a vacuum-separated HfO$_2$ (111) slab containing 5 cation planes and constructed from the non-centrosymmetric orthorhombic structure (space group Pca2_1) (polar direction c, strained +1.5% along both in-plane directions, compensating ions added per 46 Å² cell: 1 OH⁻ on the positive side, 1 H⁺ on the negative side) was studied in LDA on r²SCAN+rVV10 geometries (remark: not checked against measurements), where its surface energy σ (mean of both faces, relative to the equally strained crystal and free H2O at 0 K) equals 1.2 J/m^2, its energy relative to the bulk monoclinic (P21/c) phase without strain and free H2O at 0 K equals 442.5 meV per cation, its E$_{rel}$ of the parent bulk at equal strain (ref. unstrained bulk m-phase, P21/c) equals 84.3 meV per cation and its adsorption energy ΔE$_{ads}$ of H$_2$O on the bare slab, normalized per pair of surface charges added (negative if stabilizing) equals -2.570 eV.
Within PBEsol on r²SCAN+rVV10 geometries, a free-standing (011) film of 8 cation layers cut from polar orthorhombic (Pca21) ZrO2 (polar axis c, with 1 × (NH2⁻ added on the positive face and H⁺ added on the negative face) per 38 Å² cell) (remark: not checked against measurements) is found to have a surface energy σ (mean of both faces, relative to the crystal and free NH3 at 0 K) of 1.2 J/m^2, a formation energy relative to monoclinic P21/c bulk and gas-phase NH$_3$ at 0 K of 403.7 meV per cation and an energy of the parent bulk crystal relative to the bulk monoclinic (P21/c) phase of 52.3 meV per cation.